First-principles data

* monoclinic Zr8C2N3 (C2/m, No. 12), (110)-oriented surface: r2SCAN meta-GGA surface energy σ 2.1 J/m2
* monoclinic CuZn3InS5 (Cm, No. 8), (010)-oriented surface: r2SCAN meta-GGA surface energy σ 0.5 J/m2
* rhombohedral CdGa4Bi4S (R3m, No. 160), (11-20)-oriented surface: r2SCAN+rVV10 surface energy σ 0.5 J/m2
* V3MoO6 (R3), (0001) surface: r2SCAN+U+rVV10 surface energy σ 1.8 J/m2
* tetragonal Hf5Zn3 (P4/mmm, No. 123), (001)-oriented surface: r2SCAN meta-GGA surface energy σ 1.7 J/m2
* orthorhombic V5SiC2 (Immm, No. 71), (013)-oriented surface: r2SCAN meta-GGA surface energy σ 2.7 J/m2
* monoclinic Sr4PI5 (C2/m, No. 12), (001)-oriented surface: r2SCAN meta-GGA surface energy σ 0.1 J/m2
* triclinic Ge15TaTe8Se8 (P1, No. 1), (10-1)-oriented surface: r2SCAN meta-GGA surface energy σ 0.2 J/m2
* orthorhombic SrNi5P2 (Immm, No. 71), (110)-oriented surface: r2SCAN meta-GGA surface energy σ 1.3 J/m2
* scheelite-type CaZnF4, (114)-oriented surface: r2SCAN meta-GGA surface energy σ 0.7 J/m2
* monoclinic Cu2ZnGeTeS3 (Cm, No. 8), (010)-oriented surface: r2SCAN+rVV10 surface energy σ 0.7 J/m2
* monoclinic Bi3Te2S2 (C2/m, No. 12), (401)-oriented surface: r2SCAN+rVV10 surface energy σ 0.2 J/m2
* hexagonal ScBC (P6_3/mmc, No. 194), (11-24)-oriented surface: r2SCAN meta-GGA surface energy σ 2.0 J/m2
* Ho3RhO6 (R-3), (11-23) surface: r2SCAN meta-GGA (remark: may be polar) surface energy σ 1.6 J/m2
* monoclinic Hf2GaSi (P2_1/m, No. 11), (012)-oriented surface: r2SCAN meta-GGA surface energy σ 1.8 J/m2
* CoNi6Al (P4/mmm), (001) surface: r2SCAN meta-GGA surface energy σ 2.4 J/m2
* orthorhombic FePt5 (Cmmm, No. 65), (010)-oriented surface: r2SCAN meta-GGA surface energy σ 1.9 J/m2
* orthorhombic Zn2BeO3 (Cmc2_1, No. 36), (110)-oriented surface: r2SCAN meta-GGA surface energy σ 1.3 J/m2
* monoclinic Fe2Ni8Ge (C2/m, No. 12), (51-1)-oriented surface: r2SCAN meta-GGA surface energy σ 2.0 J/m2
* ilmenite CoMnO3, (01-12)-oriented surface: r2SCAN meta-GGA surface energy σ 1.3 J/m2
* monoclinic Hf5Zr2N2 (C2/m, No. 12), (20-3)-oriented surface: DFT (PBEsol) surface energy σ 1.8 J/m2
* BaPbP (P4/nmm), (110) surface: r2SCAN meta-GGA surface energy σ 0.3 J/m2
* cubic Laves phase ZrW2, (331)-oriented surface: r2SCAN meta-GGA surface energy σ 3.3 J/m2
* monoclinic AgAu5 (C2/m, No. 12), (100)-oriented surface: r2SCAN meta-GGA surface energy σ 0.9 J/m2
* monoclinic Pt5Ge2 (C2/c, No. 15), (010)-oriented surface: r2SCAN meta-GGA surface energy σ 1.4 J/m2
* NiSb2O4 (P42/mbc), (210) surface: r2SCAN+U+rVV10 surface energy σ 0.7 J/m2
* monoclinic BaGa4O7 (C2/c, No. 15), (110)-oriented surface: r2SCAN meta-GGA surface energy σ 1.1 J/m2
* Chevrel-phase Mo3S4, (21-31)-oriented surface: r2SCAN meta-GGA surface energy σ 0.5 J/m2
* chalcopyrite-type NaPN2, (110)-oriented surface: r2SCAN meta-GGA surface energy σ 1.6 J/m2
* orthorhombic ZrVW (Imma, No. 74), (011)-oriented surface: r2SCAN meta-GGA surface energy σ 2.6 J/m2
* baddeleyite-type NbON, (11-1)-oriented surface: r2SCAN meta-GGA surface energy σ 1.3 J/m2
* rhombohedral Y3N2 (R-3m, No. 166), (01-15)-oriented surface: r2SCAN+rVV10 surface energy σ 1.2 J/m2